We ran r2SCAN+rVV10 on Ga2MoO6 (space group P21/c) and found that its volume is 11.1 Å³/atom.